the reaction TiF4* → TiF3* + F* on Al-terminated γ-TiAl(110) precovered with 19.0 Ti per nm² (cell cross-section 1.37 nm^2) was studied in rev-vdW-DF2 (remark: the surface itself rearranges; the layer rearranges into a lower form than its reference), where its r(Ti···F) of the scissile bond in the transition structure equals 2.82 Å, its magnitude of the TS imaginary frequency with the slab atoms held fixed equals 124 cm^-1 and its ΔE_ZPE‡ for the forward reaction equals -0.02 eV.